| formula | case | method | formed Ni-O bond length in the final state (FS) [Å] |
|---|---|---|---|
| α-cristobalite SiO2(101) terminated by 4.9 non-geminal single silanol groups per nm² | reaction O-H* + Ni(dmap)2 → O-Ni(dmap)* + Hdmap (first ligand exchange; dmap = 1-dimethylamino-2-propoxo), 1.63 nm² supercell | r2SCAN+rVV10 | 1.78 |